## Cu2Al3 (No. 164), lithium on the aluminum site (LiAl) (6-fold site), 1 in 18
GGA-PBEsol results
density of states within about 0.4 eV of the Fermi level: 0.248 states/eV per atom

## Pt2AuCu9 (No. 123), neutral copper antisite on the gold site (CuAu), 48-atom cell
GGA-PBEsol results
density of states within about 0.4 eV of the Fermi level: 0.349 states/eV per atom

## YPt2Si (No. 62)
r2SCAN meta-GGA results
density of states within about 0.4 eV of the Fermi level: 0.350 states/eV per atom

## TiCu5Ag3 (No. 44)
HSE06 hybrid DFT results
density of states within about 0.4 eV of the Fermi level: 0.503 states/eV per atom

## Zr2Ta2MoC5 (No. 44), boron on the carbon site (BC) (site 2 of 5), 1 in 15
GGA-PBEsol results
remark: doubtful: it relaxed to a cell whose proportions differ from the given one's by over 8%
density of states within about 0.4 eV of the Fermi level: 0.339 states/eV per atom

## A15 Mo3Pt, vanadium on the molybdenum site, 1 in 24
rev-vdW-DF2 results
density of states within about 0.4 eV of the Fermi level: 1.017 states/eV per atom

## 6R-TaSe2 (R3m), Ca substituting for Ta (site 2 of 2), 1 in 8
DFT-LDA results
density of states within about 0.4 eV of the Fermi level: 0.497 states/eV per atom

## V4Cr4Mo (No. 8)
r2SCAN meta-GGA results
density of states within about 0.4 eV of the Fermi level: 0.745 states/eV per atom
energy of mixing from V4Mo5 and V4Cr5 in the C2/m structure: 19.88 meV/atom

## BaIr2BP (No. 107), neutral phosphorus monovacancy (VP), 25-atom cell
GGA-PBEsol results
density of states within about 0.4 eV of the Fermi level: 0.390 states/eV per atom

## Zr2PtNi3Si4 (No. 115), neutral silicon antisite on the platinum site (SiPt), 40-atom cell
r2SCAN meta-GGA results
density of states within about 0.4 eV of the Fermi level: 0.387 states/eV per atom

## VTa2NbC4 (No. 119)
HSE06 hybrid DFT results
density of states within about 0.4 eV of the Fermi level: 0.349 states/eV per atom

## C15 CaRh2, neutral nitrogen interstitial defect (N_i), 24-atom cell
r2SCAN meta-GGA results
density of states within about 0.4 eV of the Fermi level: 0.816 states/eV per atom